Simulation summary

DFT (r2SCAN) gives TaHfWC3 (space group Imm2) (remark: doubtful: it includes the strain energy of another functional's geometry) a heat of formation of -0.58 eV atom⁻¹.
optB88-vdW gives Zn4As2Se (space group P-6m2) a heat of formation of -0.20 eV atom⁻¹.
LAK predicts that MoNi (space group R-3m) (remark: doubtful: it includes the strain energy of another functional's geometry) has a heat of formation of 0.39 eV atom⁻¹.
SevenNet-0 (machine-learned potential) predicts that In3Ag5O4 (space group Pm) has a heat of formation of -0.45 eV atom⁻¹.